{"formula": "hydroxyl-terminated MgO(111) with 13.1 bridging OH groups per square nanometer", "case": "surface Mg atom (bonded to 6 O; 1.1 Å below the surface's top heavy atom; one of 12 alike)", "xc": "HSE06 ΔSCF on r²SCAN+rVV10 geometries", "remark": "its calibration, in a metal, may not carry over", "Mg 2p3/2 XPS binding energy on the vacuum scale with single-line experimental calibration [eV]": 51.70}